* 3C-SiC (F-43m) with Se on 6.25% of the C sites (3.0×10²¹ cm⁻³), periodic array of neutral dopants, at the undoped r2SCAN lattice, no spin-orbit coupling: TASK on r2SCAN geometries (remark: not checked against measurements) number of delocalised electrons contributed per dopant 2
* supported Re_4 cluster on bare c-TaN(100) with a distorted substrate, unreacted with the surface: r2SCAN+rVV10 (remark: this method missed its lab check; rests on an intact structure that is metastable against reacting with the surface; the program warned about an electronic state; the slab's magnetism may be an artefact; a soft, vacancy-free slab, unlike the real crystal) ΔE(upright or heaped − flat-lying) 0.62 eV
* amorphous ternary oxide containing gallium and zinc in a mole ratio of 5 to 1, Ga atom (bonded to 4 O; to 5 O without the defect; 3.78 Å from the defect) at an O vacancy holding one H (charge -1; as H on metal; the missing O was bonded to 3 Ga and 1 Zn; nearest metals Ga at 1.6 Å, Ga at 1.7 Å, Ga at 2.3 Å, Zn at 2.6 Å and Ga at 3.4 Å): r²SCAN (remark: not checked against measurements; a learned potential made the glass; metals trap two of the electrons; without the cell's charged background, about 0.2 eV higher per unit of positive charge; with the core hole its sign may differ) initial-state Ga 1s core-level binding energy shift relative to the Ga average in the defect-free film 0.22 eV, initial-state Ga 1s core-level shift (CLS) from the same atom's binding energy in the pristine structure 0.11 eV
* SiO₂ layer on the 4H-SiC(11̄00) surface, O atom (bonded to 2 Si at 1.63 to 1.64 Å with an angle of 157°; 2.2 Å from the defect's centre; 3.5 Å into the amorphous SiO2 from the interface) at an O vacancy (charge 0; 2.6 Å into the amorphous SiO2 from the interface) in a stack: PBEsol ΔSCF on HSE06 geometries (remark: atoms' shifts narrowly missed their lab check; one small model of the interface) O 1s binding energy shift with respect to the same atom without the defect -0.22 eV, O 1s binding-energy shift excluding final-state screening, vs. the same atom with no defect 0.05 eV, final-state relaxation contribution to the O 1s BE shift vs. the same atom with no defect -0.27 eV
* amorphous ternary oxide containing indium and gallium in a mole ratio of 2 to 1, O atom (bonded to 2 In and 1 Ga; 2.99 Å from the defect) at an O vacancy holding one H (charge +1; as H on metal; the missing O was bonded to 2 In and 1 Ga; nearest metals Ga at 1.9 Å, In at 2.1 Å, In at 2.2 Å, In at 3.4 Å and In at 3.6 Å): r²SCAN (remark: not checked against measurements; a learned potential made the glass; without the cell's charged background, about 0.2 eV higher per unit of positive charge; with the core hole its sign may differ) initial-state O 1s core-level binding energy shift relative to the O average in the defect-free film -0.07 eV, initial-state O 1s core-level shift (CLS) from the same atom's binding energy in the pristine structure 0.19 eV
* clean Ta(110), surface Ta atom (bonded to 10 Ta, and to N of the adsorbate; 0.3 Å above the adsorbate-free surface's top heavy atom; one of 2 alike) beside intact adsorbed SiMe2(NMe2)2, adsorption density 0.81 nm⁻²: PBEsol ΔSCF on r2SCAN+rVV10 geometries (remark: its lab check passed, but had no case like this; at best metastable, as a reacted form is lower) Ta 4f7/2 core-level binding energy relative to E_F (calibrated against one experimental peak) 22.22 eV, ΔBE(Ta 4f7/2) vs. the substrate peak 0.66 eV
* Mg at the coincidence interface of Rh(111) with two sheets of graphene, substitutional solute, most open Rh site, 0.81 nm² of interface per solute atom, 13:16 commensurate surface cells, in-plane rotation 13.9°, graphene strained -1.6% and -1.6%: r2SCAN+rVV10 (remark: not checked against measurements; an idealized interface, with no sites tried inside the graphene) energy of the segregated solute minus that of the solute on a substitutional site in bulk Rh -0.62 eV
* diffusion of the pair of substitutional W and a vacancy on Si sites along the (011) twin boundary in MnP-type NiSi: r²SCAN (remark: not checked against measurements; a path might leave an antisite behind) [100] migration barrier 1.76 eV, [011̄] migration barrier 1.76 eV, excess migration barrier over bulk for the easiest direction 0.51 eV, migration barrier in the easiest direction minus the bulk's, plus the segregation energy -0.14 eV